Simulation summary

Q: What does r2SCAN give for Ni2NbSn (Fm-3m, No. 225)?
A: The density is 9.40 g/cm³, the energy above competing phases is 88 meV/atom, the cohesive energy is 4.95 eV/atom and the states at Fermi level is 0.51 per eV per atom.
Measurements on it find a density of 9.34 g/cm³ (AlCu2Mn type, powder, X-ray density).

Q: What does r2SCAN give for RaTl2GePo4 (P-421c, No. 114)?
A: The bulk modulus is 21 GPa.